Calculated properties

Au2SnSb2 (R-3m, rhombohedral), -1.5% biaxial strain in the (0001) plane | HSE06 (remark: doubtful) | energy relative to the unstrained cell 1.908 meV/atom
TiAlTa2O8 (P2, monoclinic) | r2SCAN (remark: doubtful: it includes the strain energy of another functional's geometry) | energy of formation -3.19 eV/atom
CsRb2PO4 (I-42m) | vdW-DF-cx (remark: doubtful) | hole mass (harmonic mean over directions) 3.528 m_e
NiAg2 (C2/m, monoclinic), at 16 GPa | r2SCAN | volume 13.6 Å³/atom
SbAsSe (P4/nmm, tetragonal) | PBEsol | energy of formation 0.02 eV/atom
ZrV5Cr2 (I4/mmm, tetragonal) | SevenNet-l3i5 (machine-learned potential) | lowest optical phonon at the zone centre (negative if imaginary) -40.21 cm⁻¹
MgPd3Cu2 (P-3m1, trigonal), +3% biaxial strain in the (10-10) plane | PET-OMAD-S (machine-learned potential) | volume 14.1 Å³/atom
TiRuO4 (C2/m, monoclinic) | PBEsol+DMFT | largest lasting moment of a d shell in the paramagnet 1.548 μB | largest instantaneous moment of a d shell 1.983 μB
TiMn4In (F-43m) | r2SCAN+rVV10 (remark: doubtful) | density of states within about 0.2 eV of the Fermi level 0.517 states/eV per atom | spin polarisation near the Fermi level 16.14 % | largest spin moment on one atom 3.672 μB
GeBi2Se4 (R-3m, rhombohedral), -0.8% biaxial strain in the (0001) plane | PBEsol | density of states within about 0.2 eV of the Fermi level 0.435 states/eV per atom | energy relative to the unstrained cell 0.748 meV/atom | mean in-plane stress, positive in tension -0.480 GPa
Nb2V3Pt (Cmmm, orthorhombic) | SevenNet-l3i5 (machine-learned potential) | shear modulus (Hill average) 34.65 GPa | Young's modulus (Hill average) 97.92 GPa | Poisson's ratio (Hill average) 0.413 | longitudinal speed of sound in a polycrystal 4.958 km/s | transverse speed of sound in a polycrystal 1.908 km/s | elastic Debye temperature 258.3 K
YTaN2 (P63/mmc, hexagonal) | PBEsol | density of states within about 0.4 eV of the Fermi level 0.053 states/eV per atom
LaMn2 (Fd-3m, cubic) | mBEEF (remark: not the ground state) | energy of formation 0.17 eV/atom
Zr5FeZn4 (P4/mmm, tetragonal) | LDA | orbital moment of the most magnetic element 0.026 μB | Poisson's ratio (Hill average) 0.413 | longitudinal speed of sound in a polycrystal 4.681 km/s | transverse speed of sound in a polycrystal 1.806 km/s | elastic Debye temperature 237.9 K
Ti4GaC2O (P-6m2) | r2SCAN | volume 11.7 Å³/atom
NaNbS2 (P-6m2), -3% biaxial strain in the (0001) plane | r2SCAN | energy relative to the unstrained cell 22.49 meV/atom | mean in-plane stress, positive in tension -6.972 GPa